Calculated properties

According to HSE06, TlPr(SeO3)2 (space group C2/c, no. 15) (remark: 4f levels left out) has a theoretical least direct gap of 4.86 eV, a theoretical band gap with spin-orbit coupling of 4.77 eV and a theoretical least direct gap with spin-orbit coupling of 4.79 eV.